indium zinc oxide (amorphous, 5 In per 1 Zn), O atom (bonded to 3 In; 3.88 Å from the defect) at an O vacancy holding one H (charge -1; as H on metal; the missing O was bonded to 4 In; nearest metals In at 2.0 Å, In at 2.2 Å, In at 2.3 Å, In at 2.4 Å and Zn at 3.3 Å)
functional: HSE06 on r²SCAN geometries
remark: such values missed their lab check; a learned potential made the glass; it may ionize in a larger cell; metals trap two of the electrons, and in HSE06 such forms are almost never as stable as charge +1
¹⁷O C_Q: 5.45 MHz

amorphous In-Ga oxide (In:Ga = 2:1), O atom (bonded to 3 In and 1 Ga; 3.82 Å from the defect) at an O vacancy (charge 0; the missing O was bonded to 3 In; nearest metals In at 1.7 Å, In at 2.0 Å, In at 2.2 Å, In at 3.2 Å and In at 3.3 Å)
functional: HSE06 on r²SCAN geometries
remark: such values missed their lab check; a learned potential made the glass
¹⁷O C_Q: 2.01 MHz

amorphous multicomponent oxide with In, Ga and Zn cations in a mole ratio of 2:3:1, O atom (bonded to 2 Ga and 1 Zn; 2.87 Å from the defect) at an O vacancy (charge 0; the missing O was bonded to 1 In and 2 Ga; nearest metals Ga at 1.5 Å, In at 1.9 Å, Ga at 2.4 Å, Ga at 3.3 Å and Ga at 3.7 Å)
functional: r2SCAN
remark: such values missed their lab check; a learned potential made the glass
¹⁷O C_Q: 5.25 MHz
asymmetry parameter η of the electric field gradient tensor: 0.38

amorphous In-Zn oxide (In:Zn = 1:2), O atom (bonded to 2 In and 2 Zn; 2.75 Å from the defect) at interstitial H (charge -1; as H on metal; nearest metals Zn at 1.6 Å, In at 1.8 Å, Zn at 2.3 Å, Zn at 3.3 Å and In at 3.4 Å)
functional: HSE06 on r²SCAN geometries
remark: such values missed their lab check; a learned potential made the glass; usually not the lowest form at this charge
¹⁷O C_Q: -4.13 MHz

amorphous In-Ga oxide (In:Ga = 1:5), O atom (bonded to 3 Ga; 3.86 Å from the defect) at an O vacancy with two H 3.9 and 4.1 Å away (charge 0; as two H on metals; the missing O was bonded to 3 Ga; the metals nearest to the vacant site are Ga at 2.1 Å, Ga at 2.1 Å, Ga at 2.8 Å, Ga at 2.9 Å and Ga at 2.9 Å)
functional: r2SCAN
remark: such values missed their lab check; a learned potential made the glass; includes a lasting rearrangement of the glass
¹⁷O C_Q: 5.12 MHz
asymmetry parameter η of the electric field gradient tensor: 0.09

amorphous Ga2O3, O atom (bonded to 3 Ga; 2.59 Å from the defect) at an O vacancy holding one H (charge -1; as H on metal; the missing O was bonded to 3 Ga; nearest metals Ga at 1.5 Å, Ga at 1.8 Å, Ga at 2.2 Å, Ga at 3.3 Å and Ga at 3.4 Å)
functional: LAK on r²SCAN geometries
remark: such values missed their lab check; a learned potential made the glass; metals trap two of the electrons
¹⁷O C_Q: 5.41 MHz

gallium zinc oxide (amorphous, 5 Ga per 1 Zn), O atom (bonded to 3 Ga; 3.30 Å from the defect) at an O vacancy (charge +2; the missing O was bonded to 3 Ga; nearest metals Ga at 2.2 Å, Ga at 2.4 Å, Ga at 2.5 Å, Ga at 2.5 Å and Ga at 2.8 Å)
functional: LAK on r²SCAN geometries
remark: such values missed their lab check; a learned potential made the glass; includes a lasting rearrangement of the glass
¹⁷O C_Q: 6.08 MHz

amorphous In-Ga-Zn oxide (In:Ga:Zn = 1:3:6), O atom (bonded to 1 Ga and 2 Zn; 3.38 Å from the defect) at interstitial H (charge -1; as H on metal; nearest metals Zn at 1.7 Å, Zn at 1.7 Å, Ga at 2.9 Å, Zn at 3.1 Å and Ga at 3.4 Å)
functional: LAK on r²SCAN geometries
remark: such values missed their lab check; a learned potential made the glass; usually not the lowest form at this charge
¹⁷O C_Q: 4.54 MHz

gallium zinc oxide (amorphous, 1 Ga per 1 Zn), O atom (bonded to 2 Ga and 1 Zn at 1.81 to 2.06 Å), defect-free, melt-quenched sample 3
functional: HSE06 on r²SCAN geometries
remark: such values missed their lab check; a learned potential made the glass
¹⁷O C_Q: 4.86 MHz

amorphous multicomponent oxide with In, Ga and Zn cations in a mole ratio of 4:1:1, O atom (bonded to 4 In at 2.10 to 2.17 Å), defect-free, melt-quenched sample 5
functional: r2SCAN
remark: such values missed their lab check; a learned potential made the glass
¹⁷O C_Q: 1.51 MHz
asymmetry parameter η of the electric field gradient tensor: 0.55

indium zinc oxide (amorphous, 1 In per 5 Zn), O atom (bonded to 1 In and 3 Zn; 2.59 Å from the defect) at interstitial H (charge -1; as H on metal; nearest metals Zn at 1.7 Å, Zn at 1.7 Å, Zn at 2.6 Å, In at 2.6 Å and In at 3.3 Å)
functional: LAK on r²SCAN geometries
remark: such values missed their lab check; a learned potential made the glass; usually not the lowest form at this charge
¹⁷O C_Q: -2.62 MHz

non-crystalline InGaZnO4 formed by cooling at 3 kelvin per picosecond, O atom (bonded to 1 In, 1 Ga and 1 Zn; 3.53 Å from the defect) at interstitial H (charge -1; as a hydroxyl; nearest metals Ga at 2.4 Å, Zn at 2.4 Å, In at 2.5 Å, In at 2.8 Å and Ga at 3.3 Å)
functional: HSE06 on r²SCAN geometries
remark: such values missed their lab check; a learned potential made the glass; it may ionize in a larger cell; metals trap two of the electrons, and in HSE06 such forms are almost never as stable as charge +1; includes a lasting rearrangement of the glass
¹⁷O C_Q: 3.68 MHz

gallium zinc oxide (amorphous, 1 Ga per 2 Zn), O atom (bonded to 2 Ga and 1 Zn at 1.84 to 2.02 Å), defect-free, melt-quenched sample 6
functional: r2SCAN
remark: such values missed their lab check; a learned potential made the glass
¹⁷O C_Q: 4.33 MHz
asymmetry parameter η of the electric field gradient tensor: 0.51

amorphous In-Ga-Zn oxide (In:Ga:Zn = 10:1:1), O atom (bonded to 4 In; 2.57 Å from the defect) at an O vacancy holding two H (charge +2; as one H on metal and a hydroxyl; the missing O was bonded to 2 Ga and 1 Zn; nearest metals Ga at 1.8 Å, Zn at 1.9 Å, Ga at 2.8 Å, Ga at 3.2 Å and In at 3.5 Å)
functional: HSE06 on r²SCAN geometries
remark: such values missed their lab check; a learned potential made the glass
¹⁷O C_Q: 3.31 MHz

amorphous multicomponent oxide with In, Ga and Zn cations in a mole ratio of 5:1:6, O atom (bonded to 1 In and 3 Zn; to 2 In and 2 Zn without the defect; 1.55 Å from the defect) at an O vacancy with one H 3.3 Å away (charge -1; as H on metal; the missing O was bonded to 2 In and 2 Zn; the metals nearest to the vacant site are In at 1.6 Å, Zn at 1.8 Å, Zn at 2.0 Å, Zn at 2.3 Å and Zn at 3.6 Å)
functional: HSE06 on r²SCAN geometries
remark: such values missed their lab check; a learned potential made the glass; it may ionize in a larger cell; metals trap two of the electrons, and in HSE06 such forms are almost never as stable as charge +1
¹⁷O C_Q: -2.24 MHz

amorphous In-Ga-Zn oxide (In:Ga:Zn = 3:2:1), O atom (bonded to 4 In at 2.10 to 2.33 Å), defect-free, quenched sample 6
functional: r2SCAN
remark: such values missed their lab check; a learned potential made the glass; the sign means little, as η is near 1
¹⁷O C_Q: -2.02 MHz
asymmetry parameter η of the electric field gradient tensor: 0.91